Calculated properties

compound  space group  system  functional  remark  electron affinity [eV]
Ca5MnP4  Cm  (010)-oriented surface, 4.0 Å thick film  HSE12s  not the ground state  2.21
InSbTe2  R-3m  (10-10)-oriented surface, 6.4 Å thick film  WC  -  4.39
LuScO3  Pnma  (001) surface, 10.6 Å film  r2SCAN  -  2.00
TeSe2  R-3m  atomically thin sheet, number of layers: 1  HSE06+D3  -  4.94
GaSF  P3m1  atomically thin sheet, number of layers: 1  TASK  doubtful  2.40
Rb2NaMnO4  P2_1/m  (010)-oriented surface, 11.9 Å thick film  PBEsol  -  2.40
HfS2  -  Ti replacing Hf (Ti_Hf) in a sheet, 11.1% Ti substitution  rev-vdW-DF2  -  5.66
CsPSSe2  Immm  (110) surface, 17.0 Å film  HISS  -  2.91
SrGeN2  P21/c  (001) surface, 10.5 Å film  SCAN+rVV10  -  1.65
MgCd2S3  -  (10-10) slab, parent-cubic {211} orientation, thickness of about 10 Å, with replacement of the outermost cadmium by zinc  HSE06  -  4.25
Sr2VN3  C2/c  (001)-oriented surface, 6.1 Å thick film  HISS+SOC  -  1.45
Ba4Bi2S  C2/m  (100) surface, 12.3 Å film  r2SCAN  -  1.84
Sr2BiI  R-3m  (11-20)-oriented surface, 9.7 Å thick film  vdW-DF3-opt1  -  3.11
LiScPdSn  F-43m  (110) surface, 4.6 Å film  r2SCAN+D3(BJ)  -  2.80
ScCuOS  P4/nmm  (100) surface, 14.4 Å film  r2SCAN  doubtful: the cells may differ in a second way, such as a distortion that only some of them made, so their differences needn't come from the stated change  2.34
Cu2GeS3  Imm2  (100)-oriented surface, 3.7 Å thick film  r2SCAN+SOC  -  3.99
NaHgPS4  I-4  (100)-oriented surface, 12.7 Å thick film  PBEsol  doubtful: the cells may differ in a second way, such as a distortion that only some of them made, so their differences needn't come from the stated change  3.35
Hg3ZnSe2Te2  R3m  (11-20) surface, 11.0 Å film  GAM  -  4.40
AcOBr  P4/nmm  (100)-oriented surface, 10.7 Å thick film  HSE12s  -  1.42
In3GaPAs3  P3m1  (11-20)-oriented surface, 4.2 Å thick film  HSE06  -  3.37
pyrite-type GeN2  -  (001)-oriented surface, 7.0 Å thick film  revTPSS  -  3.68
HfSTe  P3m1  atomically thin sheet, 3L  r2SCAN+D3(BJ)  -  4.66
MgZn3SeTe3  Cm  (010)-oriented surface, 4.3 Å thick film  HSE06  -  2.75
InAl3P3Sb  R3m  (11-20)-oriented surface, 10.1 Å thick film  optPBE-vdW  -  4.50
MgCd3SSe3  Cm  (010) surface, 8.5 Å film  HSEsol  -  3.88
Cs3H2F  I4/mmm  (110)-oriented surface, 12.2 Å thick film  PBEsol  -  0.65
Tl2GeF6  Fm-3m  (110)-oriented surface, 9.0 Å thick film  r2SCAN  -  2.84
RuOsTe4  P2/m  (110)-oriented surface, 12.8 Å thick film  r2SCAN  -  4.15
KCl2  C2/m  (010)-oriented surface, 8.6 Å thick film  LDA  -  3.94
CdHgTe2  I-42d  (110)-oriented surface, 11.5 Å thick film  BLYP  -  3.85
InGa3AlP5  Cm  (010) surface, 7.8 Å film  MS-B86bl  -  3.90
Al2Se3  -  (110) slab, approx. thickness 7 Å, S instead of the outermost Se  PBEsol  -  4.00